formula & space group & theory & remark & formation energy from the elements [eV atom⁻¹] \\
\hline
P2SeTeY2 & P-1 & r2SCAN & - & -1.42 \\
K3Ag3Sb2 & R-3m & HSE06 & - & -0.41 \\
Ti3Ag & P4/nmm & HSE06 & doubtful: it includes the strain energy of another functional's geometry & 0.04 \\
Hf2N2V & C2/m & SCAN & doubtful: it includes the strain energy of another functional's geometry & -1.56 \\
Ti2CSb & R-3m & PBEsol & - & -0.74 \\
Cu4Si2Ti3 & P-62m & LDA & doubtful: it includes the strain energy of another functional's geometry & -0.46 \\
Br5Na2Tl3 & C2/m & GAM & doubtful: it includes the strain energy of another functional's geometry & -1.23 \\
BiIr4Sb3Se4 & R3 & BLYP & doubtful: it includes the strain energy of another functional's geometry & -0.16 \\
Hf4InGaC2 & C2/m & r2SCAN & - & -0.87 \\
Ag2Al4CuIr & P3m1 & HSE06 & doubtful: it includes the strain energy of another functional's geometry & -0.33 \\
Cl4HNa5 & R-3m & PBEsol+D3 & doubtful: it includes the strain energy of another functional's geometry & -1.70 \\
AuSi2Y2 & P4/mbm & LDA & doubtful: it includes the strain energy of another functional's geometry & -0.89 \\
AsGe5 & C2/m & r2SCAN & - & 0.30 \\
AlNb3Ru4 & P4/mmm & r2SCAN+SOC & doubtful: it includes the strain energy of another functional's geometry & -0.44 \\
AlNbRh2 & P4/mmm & PET-OMat-S (machine-learned potential) & - & -0.76 \\
MoNb2Si2 & P4/mbm & vdW-DF2 & - & -0.30 \\